1. gas-phase reaction Ge2H6 → GeH3 + GeH3: PBE0-D3(BJ) Ge-Ge distance to the leaving ligand in the reactant 2.407 Å, summed Wiberg-Mayer bond order to the departing ligand 1.00, relaxed stretching force constant of the bond being broken 157 N/m, Bader charge of the leaving ligand in the reactant 0.00 e, vertical electronic dissociation energy (unrelaxed fragments) 299 kJ/mol